DFT results

We ran LAK on r2SCAN geometries on an In atom (neighbours O at 2.00, 2.06, 2.17, 2.18 and 2.24 Å; nearest metal Zn at 3.09 Å; 4.73 Å from the defect) at an O vacancy holding two H (charge +1; as H2; the missing O was bonded to 2 In and 1 Ga; nearest metals In at 2.1 Å, Ga at 2.3 Å, In at 3.0 Å, Ga at 3.7 Å and Ga at 3.8 Å) in amorphous InGaZnO4 (remark: not checked against measurements; a learned potential made the glass; it may ionize in a larger cell; the isotropic part lacks core polarization; this form is never the stable one in HSE06) and found that its isotropic hyperfine parameter a for In-115 is 137 MHz, its principal value of A(¹¹⁵In) with the smallest magnitude is 136 MHz, its A_mid(¹¹⁵In) (hyperfine principal value of intermediate magnitude) is 136 MHz and its ¹¹⁵In A-tensor principal value (largest by absolute value) is 138 MHz. We ran HSE06 on r2SCAN geometries on an In atom (neighbours O at 2.08, 2.15, 2.15, 2.27 and 2.55 Å; nearest metal Zn at 3.13 Å; 2.15 Å from the defect) with the most spin in its sphere at an O vacancy (charge +1; the missing O was bonded to 2 In and 2 Ga; nearest metals In at 2.1 Å, Ga at 2.3 Å, In at 2.3 Å, Ga at 2.4 Å and In at 3.0 Å) in amorphous indium gallium zinc oxide with an atomic ratio of In:Ga:Zn = 3:2:1 (remark: not checked against measurements; a learned potential made the glass; it may ionize in a larger cell; this method's Ga and In couplings were 30 to 70% too small in two measured radicals; the isotropic part lacks core polarization; this form is never the stable one in HSE06) and found that its isotropic hyperfine parameter a for In-115 is 3847 MHz, its principal value of A(¹¹⁵In) with the smallest magnitude is 3788 MHz, its A_mid(¹¹⁵In) (hyperfine principal value of intermediate magnitude) is 3789 MHz and its ¹¹⁵In A-tensor principal value (largest by absolute value) is 3964 MHz. When an In atom (neighbours O at 2.05, 2.10, 2.11, 2.24 and 2.27 Å; nearest metal Ga at 3.03 Å; 4.26 Å from the defect) at an O vacancy (charge +1; the missing O was bonded to 1 In and 2 Zn; nearest metals In at 2.0 Å, Zn at 2.0 Å, Zn at 2.5 Å, In at 3.4 Å and In at 3.4 Å) in amorphous indium gallium zinc oxide with an atomic ratio of In:Ga:Zn = 1:3:2 is calculated with LAK on r2SCAN geometries (remark: not checked against measurements; a learned potential made the glass; the isotropic part lacks core polarization; this form is never the stable one in HSE06), the isotropic hyperfine parameter a for In-115 is 43.1 MHz, the principal value of A(¹¹⁵In) with the smallest magnitude is 42.5 MHz, the A_mid(¹¹⁵In) (hyperfine principal value of intermediate magnitude) is 42.9 MHz and the ¹¹⁵In A-tensor principal value (largest by absolute value) is 43.8 MHz. When an In atom (neighbours O at 2.12, 2.12 and 2.16 Å; H at 2.25 Å; nearest metal In at 3.11 Å; 1.95 Å from the defect) with the most spin in its sphere at an O vacancy holding one H (charge 0; as H on metal; the missing O was bonded to 3 In; nearest metals In at 2.0 Å, In at 2.2 Å, In at 2.4 Å, Zn at 3.4 Å and Zn at 3.5 Å) in amorphous indium gallium zinc oxide with an atomic ratio of In:Ga:Zn = 3:1:2 is calculated with LAK on r2SCAN geometries (remark: not checked against measurements; a learned potential made the glass; it may ionize in a larger cell; the isotropic part lacks core polarization; this form is never the stable one in HSE06), the isotropic hyperfine parameter a for In-115 is 7444 MHz, the principal value of A(¹¹⁵In) with the smallest magnitude is 7361 MHz, the A_mid(¹¹⁵In) (hyperfine principal value of intermediate magnitude) is 7370 MHz and the ¹¹⁵In A-tensor principal value (largest by absolute value) is 7601 MHz. When an In atom (neighbours O at 2.13, 2.14, 2.16, 2.19 and 2.23 Å; nearest metal Ga at 3.02 Å; 4.88 Å from the defect) at an O vacancy holding one H (charge 0; as H on metal; the missing O was bonded to 2 In and 2 Ga; nearest metals Ga at 1.9 Å, Ga at 2.1 Å, In at 2.2 Å, In at 2.6 Å and Ga at 3.4 Å) in amorphous In-Ga-O with In:Ga = 2:1 is calculated with HSE06 on r2SCAN geometries (remark: not checked against measurements; a learned potential made the glass; it may ionize in a larger cell; this method's Ga and In couplings were 30 to 70% too small in two measured radicals; the isotropic part lacks core polarization; this form is never the stable one in HSE06), the isotropic hyperfine parameter a for In-115 is 141 MHz, the principal value of A(¹¹⁵In) with the smallest magnitude is 138 MHz, the A_mid(¹¹⁵In) (hyperfine principal value of intermediate magnitude) is 138 MHz and the ¹¹⁵In A-tensor principal value (largest by absolute value) is 146 MHz. We ran HSE06 on r2SCAN geometries on an In atom (neighbours O at 2.04, 2.11, 2.13, 2.14 and 2.44 Å; nearest metal Zn at 3.06 Å; 2.52 Å from the defect) at an O vacancy (charge +1; the missing O was bonded to 2 In and 2 Zn; nearest metals In at 2.0 Å, Zn at 2.4 Å, In at 2.5 Å, Zn at 2.7 Å and Zn at 2.8 Å) in amorphous In-Zn-O with In:Zn = 1:3 (remark: not checked against measurements; a learned potential made the glass; it may ionize in a larger cell; this method's Ga and In couplings were 30 to 70% too small in two measured radicals; the isotropic part lacks core polarization; this form is never the stable one in HSE06) and found that its isotropic hyperfine parameter a for In-115 is 200 MHz, its principal value of A(¹¹⁵In) with the smallest magnitude is 193 MHz, its A_mid(¹¹⁵In) (hyperfine principal value of intermediate magnitude) is 194 MHz and its ¹¹⁵In A-tensor principal value (largest by absolute value) is 213 MHz. We ran LAK on r2SCAN geometries on an In atom (neighbours O at 2.11, 2.13, 2.16 and 2.18 Å; H at 1.96 Å; nearest metal Ga at 3.40 Å; 1.96 Å from the defect) at an O vacancy holding one H (charge 0; as H on metal; the missing O was bonded to 3 In; nearest metals In at 2.0 Å, In at 2.1 Å, In at 2.1 Å, Ga at 3.5 Å and In at 3.8 Å) in amorphous indium gallium zinc oxide with an atomic ratio of In:Ga:Zn = 3:1:1 (remark: not checked against measurements; a learned potential made the glass; it may ionize in a larger cell; the isotropic part lacks core polarization; this form is never the stable one in HSE06) and found that its isotropic hyperfine parameter a for In-115 is 55.0 MHz, its principal value of A(¹¹⁵In) with the smallest magnitude is 41.0 MHz, its A_mid(¹¹⁵In) (hyperfine principal value of intermediate magnitude) is 43.0 MHz and its ¹¹⁵In A-tensor principal value (largest by absolute value) is 81.0 MHz. When an In atom (neighbours O at 2.07, 2.08, 2.11, 2.27 and 2.35 Å; nearest metal In at 2.94 Å; 2.29 Å from the defect) at an O vacancy (charge +1; the missing O was bonded to 4 In; nearest metals In at 2.0 Å, In at 2.3 Å, In at 2.4 Å, In at 2.8 Å and Zn at 3.7 Å) in amorphous In-Zn-O with In:Zn = 2:1 is calculated with LAK on r2SCAN geometries (remark: not checked against measurements; a learned potential made the glass; the structure isn't a minimum in HSE06; it may ionize in a larger cell; the isotropic part lacks core polarization; this form is never the stable one in HSE06), the isotropic hyperfine parameter a for In-115 is 8.8 MHz, the principal value of A(¹¹⁵In) with the smallest magnitude is 1.0 MHz, the A_mid(¹¹⁵In) (hyperfine principal value of intermediate magnitude) is 2.3 MHz and the ¹¹⁵In A-tensor principal value (largest by absolute value) is 23.2 MHz.